{"formula": "Y2Ta2O9", "sg": "#12", "xc": "DFT (PBEsol)", "mean distance from the Y site to its 9 nearest neighbours [Å]": 2.459}